According to MS-B86bl, Cd2Sn2SSe2Te (Pmm2) (remark: doubtful: it includes the strain energy of another functional's geometry) has a heat of formation of -0.32 eV/atom.